| Crystal | Space group | System | Theory | Remark | Result |
|---|---|---|---|---|---|
| a-InGaZnO (In:Ga:Zn = 2:1:2) | - | In atom (bonded to 5 O and 1 H; to 6 O without the defect; 2.16 Å from the defect) at an O vacancy holding two H (charge 0; as two H on metals; the missing O was bonded to 2 In, 1 Ga and 1 Zn; nearest metals Zn at 1.9 Å, In at 2.2 Å, Ga at 2.3 Å, In at 2.6 Å and Zn at 3.1 Å) | LAK on r2SCAN geometries | such values missed their lab check, which had only other elements; a learned potential made the glass; includes a lasting rearrangement of the glass | C_Q(¹¹⁵In) -220 MHz |
| the gas-phase dissociative electron attachment e⁻ + NEt → H2CN + CH3⁻ | - | parent molecule: ethylnitrene | r2SCAN-D4//ωB97X-D3(BJ) | not checked against measurements | thermodynamic threshold energy at 0 K 1.00 eV |
| Mo(110)/a-Al₂O₃/Mo(110) (+6.2 O/nm²) | - | O atom (bonded to 1 Al at 1.87 Å and 3 Mo at 2.06 to 2.29 Å; 2.9 Å from the defect's centre; 1.4 Å outside the electrode's outer plane) at interstitial H (1.1 Å outside the electrode's outer plane) in a stack | LAK ΔSCF on r2SCAN geometries | atoms' shifts narrowly missed their lab check; one small model of the interface; the stack has a lower, rebuilt form; the shift's zero is unsure by a few tenths of an eV | shift in the oxygen 1s core-electron binding energy from its mean between 3 and 5.5 Å from the metal in defect-free amorphous Al₂O₃ -1.34 eV |
| pristine W(110) | - | (cyclopentadienyl)tris(dimethylamido)hafnium adsorbed on a full inhibitor layer of C6H6 (bound by C6H6 → C6H5* + ½ H2; 2.7 per nm²), less one molecule per cell,, slab cell with a surface area of 1.48 nm² | optB88-vdW//r2SCAN+rVV10 | not checked against measurements | non-dissociative adsorption energy (negative if bound) -1.71 eV |
| the gas-phase reaction SbMe2(SMe) → SbMe2 + SMe | - | - | ωB97M-V//PBE0-D3(BJ) | not checked against measurements | bond-breaking enthalpy at 298 K 245.2 kJ/mol; Gibbs free energy change of the reaction at 298 K and 1 bar 200 kJ/mol; Gibbs free energy change of the reaction at 500 K and 1 bar 168 kJ/mol; Gibbs free energy change of the reaction at 700 K and 1 bar 136 kJ/mol |
| gas-phase reaction Ti(N(CH3)2)2Cl2 → TiH(N(CH3)2)Cl2 + CH3NCH2 | - | - | rev-vdW-DF2//PBE0-D3(BJ) | the same calculation in ωB97M-V missed its lab check on main-group barriers; the saddle lies below the separated products | activation enthalpy at 298 K (one step) 193.2 kJ/mol |
| Bi_Sn in free-standing monolayer 1T-SnSe₂ | - | - | hybrid DFT (HSE06) | such sites, shapes and spins missed their lab check | net magnetic moment from spin at q = 0 1 μB; d_min(Bi–Se) in charge state 0 2.83 Å; Bader charge of the Bi atom in charge state 0 1.19 e; net magnetic moment from spin at q = -1 0.0 μB; d_min(Bi–Se) in charge state -1 2.90 Å; Bader charge of the Bi atom in charge state -1 1.19 e |
| gaseous PhNO2⁺ | - | doublet, cation of: nitrobenzene | ωB97X-D3(BJ) | - | zero-point vibrational energy (ZPVE) 2.746 eV |
| Cu_Si at the (112)[1-10] symmetric tilt grain boundary in C11b MoSi₂ | - | solute coverage of one atom per 0.82 nm² | DFT-PBEsol | not checked against measurements | Rice-Wang change in cleavage work per impurity atom (negative when embrittling), impurity at its minimum-energy site on either cleaved surface 0.10 eV |
| fluorinated monoclinic HfO2(-111), with 18.3 F per nm² | - | surface F atom (bonded to Hf; 0.5 Å below the adsorbate-free surface's top heavy atom) beside intact adsorbed HCOOH, coverage 0.76 per nm² | HSE06 ΔSCF on r2SCAN+rVV10 geometries | its lab check passed, but had no case like this; the surface is metastable, as it has a lower form; a bond of the surface opens | F 1s XPS binding energy referred to the vacuum level of the surface before adsorption and calibrated to a single measured peak 691.15 eV |
| an O vacancy near the interface of HfO2/SiO2 on Si0.75Ge0.25(001) strained to Si | - | 1.2 Å into the amorphous SiO2 from interface 1, the upper (001) face of Si0.75Ge0.25 against SiO2, total charge 0, reaction: Si-Si + H2 → Si-H + H-Si | r2SCAN+rVV10 | one path at one site in one model; not checked against measurements | initial-state energy on the reaction path, measured from the bare neutral site and isolated H₂ -0.35 eV; transition-state energy, E_TS, with the bare neutral site and H₂ in the gas phase as the energy zero 1.73 eV; FS energy referenced to the separated reactants, neutral site and gas-phase H₂ -1.42 eV |
| clean GaN(11-20) | - | reaction Zn (adatom) + Ga (top layer) → Zn (top layer) + Ga (adatom) (an adatom's exchange into the top layer), 1.14 nm² cell | rev-vdW-DF2//r2SCAN+rVV10 | not checked against measurements | Δ_rE 0.28 eV; reaction energy for forming the product at the most favorable site found 0.25 eV |
| interstitial Bi atom in amorphous hydrogenated silicon carbonitride, a-SiCN:H, containing 39 at.% H | - | q = +2, E_F = E_g/2 above the VBM, average of the lowest-energy sites of all cells | DD-PBE0 on r2SCAN geometries | not checked against measurements; the glass is a bond-switching model; the glass settled further in some cells | solution energy relative to a free bismuth atom 2.02 eV |
| HCHO adsorbed on silanol-terminated α-quartz SiO₂(0001), 9.7 geminal Si–OH nm⁻² | - | coverage 0.70 per nm², reacted: CH3O2 (with OH from the surface, on Si) | RPBE-D3//r2SCAN+rVV10 | the same calculation in r2SCAN+rVV10 missed its lab check; other products may be lower | reactive adsorption energy from the gas (negative if exothermic) -0.48 eV |
| bare Co(0001) surface | - | C atom (bonded to O and Mo; one of 3 alike) of intact adsorbed Mo(CO)6, surface coverage 1.19 nm⁻² | RPBE ΔSCF on r2SCAN+rVV10 geometries | not checked against measurements; at best metastable, as a reacted form is lower | C 1s core-level shift (work function of the adsorbate-free surface added) with respect to C bound to O and Mo in gaseous molybdenum hexacarbonyl -2.61 eV |
| alpha-AlF₃ | - | B interstitial (Bᵢ) | DD-RSH-CAM | - | nearest-neighbour distance d_NN of B (neighbour: F), charge +3 1.31 Å; nearest-neighbour distance d_NN of B (neighbour: F), charge +1 1.42 Å; nearest-neighbour distance d_NN of B (neighbour: F), charge 0 1.27 Å; nearest-neighbour distance d_NN of B (neighbour: F), charge -1 1.35 Å; nearest-neighbour distance d_NN of B (neighbour: F), charge -3 1.51 Å |
| reaction SnS(g) → Sn(g) + S(g) | - | - | B2GP-PLYP-D3(BJ)//ωB97X-D3(BJ) | not checked against measurements; an atom's spin-orbit lowering may be too small | ΔE_diss(0 K) 4.87 eV |
| gaseous (tert-butyl)phosphine (PH2(tBu)) | - | C atom (bonded to 3 H and C; one of 3 alike), one molecule in free space | HSE06 ΔSCF on r2SCAN+rVV10 geometries | - | C 1s core ionization energy (vacuum-level reference, calibrated using one measured peak) 290.54 eV; C 1s CLS relative to C coordinated to 4 H in an isolated CH₄ molecule -0.30 eV |
| ScF₃ bulk phase | Pm-3m | etch reaction ScF3(s) + CH3OH(g) → ScF2(OCH3)(g) + HF(g) | rev-vdW-DF2//r2SCAN+rVV10 | only r2SCAN+rVV10 has a lab check's verdict | ΔE_rxn per atom removed (overall reaction) 3.73 eV |
| bare Ru(0001) | - | reaction FC6H4NH2 → C6H5FN* + H* (by C-H scission), 1.01 nm² cell | r2SCAN+rVV10 | not checked against measurements | ΔE_r for forming the adsorbed products from the non-interacting reactants -3.09 eV |
| lithium–osmium neutral-atom pair in isolation | - | lowest-energy state found, zero impact parameter, as a function of c.m. collision energy | scalar-relativistic MP2 | not checked against measurements | classical turning point at 300 eV 0.534 Å; classical turning point at 1000 eV 0.3513 Å; classical turning point at 3000 eV 0.2205 Å |
| a-InGaZnO₄ | - | Ga atom (neighbours O at 1.88, 1.90 and 1.90 Å; H at 1.53 Å; nearest metal Ga at 3.20 Å; 1.53 Å from the defect) at an O vacancy holding one H (charge -1; as H on metal; the missing O was bonded to 1 In, 1 Ga and 1 Zn; nearest metals In at 1.9 Å, Ga at 2.1 Å, Zn at 2.1 Å, Ga at 2.8 Å and Ga at 3.2 Å) | DFT (r2SCAN) | not checked against measurements; a learned potential made the glass; it may ionize in a larger cell; metals trap two of the electrons, and in HSE06 such forms are almost never as stable as charge +1; without the cell's charged background, about 0.2 eV higher per unit of positive charge; with the core hole its sign may differ | initial-state Ga 1s core-level binding energy shift relative to the Ga average in the defect-free film 0.36 eV; initial-state contribution to the Ga 1s binding energy shift, referenced to the same atom with no defect present -0.07 eV |
| hydroxylated α-Al₂O₃(0001) slab bearing 15.3 bridging OH per square nanometer of surface | - | band of the C-C stretch of CH bonded to two C and Hf (mixed with the bend of CH bonded to two C and Hf; the 4th highest in wavenumber of 4 such; one mode per cell) at the reacting site after the step O-H* + Hf(MeCp)2Me(OMe) → O-Hf(MeCp)2(OMe)* + CH4, A_cell = 1.4 nm² | DFT-PBEsol | not checked against measurements; the product may have lower forms; rough, from few k-points | IR intensity per cell summed over both in-plane directions 1.2 km/mol |
| reaction NbCp(CO)3* → NbCp(CO)2* + CO* on Si-terminated NbSi2(10-12) | - | - | harmonic transition-state theory on r2SCAN+rVV10//rev-vdW-DF2 | the same calculation in rev-vdW-DF2 missed its lab check on barriers; the surface itself rearranges; the barrier may be too low, as DFT didn't follow the whole path; the barrier may be far too high, as the path may not begin at the reactant's lowest pose; an earlier saddle may be higher | log10(k_f/s⁻¹) at 200 °C 8.8; log10(k_f/s⁻¹) at 300 °C 9.6; log10(k_f/s⁻¹) at 400 °C 10.2 |
| gaseous Sn2Cl4 in the saturated vapor over solid SnCl2 | - | chain structure, space group Pnma, 4 formula units per primitive cell | r2SCAN+rVV10//rev-vdW-DF2 | the same calculation in rev-vdW-DF2 missed its lab check on differences between like compounds; melting and decomposition are ignored; the crystal's vibrations may need more k-points | y_i at T_sat(1 Torr) 0.28 |
| the aqueous equilibrium [Zn(H2O)6]²⁺ + NCS⁻ ⇌ [Zn(NCS)(H2O)5]⁺ + H2O | - | ligand, in any protonation state: thiocyanate | ωB97M-V/C-PCM//B3LYP-D4 with no outer waters | the same calculation in ωB97M-V/SMD missed its lab check | decadic logarithm of the complexation constant at 25 °C 5.5 |
| an isolated pair of neutral Be and I atoms | - | lowest electronic state found, relative to the separate atoms | scalar-relativistic MP2 | not checked against measurements; the basis may hold a barely bound electron too tightly | E_int at R = 0.3 Å 1740.3 eV |
| one Mo atom on suspended single-layer 1H-WSe₂ with a pair of neighbouring V_Se in the upper face | - | - | r2SCAN+rVV10 | this method missed its lab check | binding energy at the global-minimum site with respect to the free atom, positive if bound 4.13 eV; energy at the most stable site relative to bulk Mo 1.86 eV; ΔE_min (ref. adatom on pristine sheet) -3.41 eV |
| gas-phase dissociative electron attachment e⁻ + MgCl(OiPr) → Mg(OiPr)⁻ + Cl | - | - | PBE0-D3(BJ)//ωB97X-D3(BJ) | not checked against measurements | thermodynamic threshold energy at 0 K 3.45 eV |
| amorphous Si3N4 with 4.3 NH2 and 4.3 NH per nm² | - | 1,3-dimethylimidazol-2-ylidene adsorbed, 1.16 nm² cell, gas at 10 Pa | transition-state theory on optB88-vdW//r2SCAN+rVV10 | not checked against measurements; one patch of a glass that a learned potential made; the slab has a lower form | lg θ_eq for molecular adsorption at 250 °C, with no reactions considered -2.8 |
| bare TiN(100) slab | - | reaction RuCp2 → C10H9Ru* + H* (by C-H scission, on the surface's metal atoms; RuCp2 = bis(cyclopentadienyl)ruthenium) at a full inhibitor layer of butanethiol (bound by BuSH → C4H9S* + ½ H2; 5.6 per nm²), less one molecule per cell,, 1.78 nm² surface unit cell, gas-phase pressure of 10 Pa | transition-state theory on r2SCAN+rVV10 | not checked against measurements; from a constrained structure, not a true saddle; the final products' energy is unknown; the reference layer relaxed to a lower form; with estimated vibrations | log10(r_net / s⁻¹) per site at 150 °C, competing reactions neglected -41.5; log10(r_net / s⁻¹) per site at 250 °C, competing reactions neglected -33.5; log10(r_net / s⁻¹) per site at 350 °C, competing reactions neglected -28.0 |
| reaction AlH2(hfac)* → AlH(hfac)* + H* on Rh(111) | - | hfac: hexafluoroacetylacetonate | r2SCAN+rVV10//rev-vdW-DF2 | the same calculation in rev-vdW-DF2 missed its lab check; the barrier may be too low, as DFT didn't follow the whole path; the slab's lower magnetic state isn't used | transition-state energy relative to the adsorbed reactant 0.01 eV; transition-state energy referenced to the vapour-phase reactant -3.93 eV |